Computed values

tetragonal TiAg₃Au₁₂ (P4/mmm, no. 123) by DFT-r2SCAN -> mean Bader charge on titanium atoms 1.56 e, mean Bader charge on silver atoms 0.29 e, mean Bader charge on gold atoms -0.20 e